First-principles data

- WTaN₂ (P3m1), +1% uniaxial deformation along [0001]: r²SCAN D(E) averaged from about 0.2 eV below to about 0.2 eV above EF 0.764 states/eV per atom, average vF 2.631 10⁵ m/s, energy relative to the unstrained structure 1.322 meV atom⁻¹, uniaxial stress (+ tensile, − compressive) 3.141 GPa